Computed values

Compound; Symmetry; System; Functional; Remark; Result
orthorhombic HfO2; Pca2_1, No. 29; Y-F pair (Y_Hf–F_O), charge -1, spin 1/2, on the O site with 3 Hf at a mean 2.10 Å, about C1 symmetry, nucleus: O with 4 Hf at 2.12 to 2.21 Å, 2.13 Å from the atom with the most spin; HSE06; "this charge is never the stable one; the electron may be partly the host's own"; "isotropic ¹⁷O hyperfine constant A_iso -10.5 MHz; anisotropic ¹⁷O hyperfine coupling constant b (A∥ = a + 2b) -7.44 MHz; ¹⁷O nuclear quadrupole coupling e²Qq/h 0.85 MHz; ηQ 0.87; site spin magnetisation (Voronoi-cell integration) 0.097 electrons; integrated s spin density inside the atomic PAW sphere 0.001 electrons"
sapphire (Al2O3); -; N-Hf pair (N_O–Hf_Al), charge +1, spin 1/2, about C1 symmetry, nucleus: O with 3 Al at 1.85 to 2.02 Å and 1 Hf at 1.97 Å, 4.06 Å from the atom with the most spin; r2SCAN on HSE06 geometries; in a test radical the isotropic part was over 25% off the all-electron value; "isotropic ¹⁷O hyperfine constant A_iso -5.53 MHz; anisotropic ¹⁷O hyperfine coupling constant b (A∥ = a + 2b) -3.63 MHz"
monoclinic ZrO2; P21/c; Hf on Zr's site next to Ta on Zr's site, charge 0, spin 1/2, about C1 symmetry, nucleus: O with 1 Ta at 2.01 Å and 2 Zr at 2.10 to 2.16 Å, 2.01 Å from the atom with the most spin; PBEsol on HSE06 geometries; -; "isotropic ¹⁷O hyperfine constant A_iso 3.39 MHz; anisotropic ¹⁷O hyperfine coupling constant b (A∥ = a + 2b) -1.98 MHz; ¹⁷O nuclear quadrupole coupling e²Qq/h -1.37 MHz; site spin magnetisation (Voronoi-cell integration) 0.022 electrons"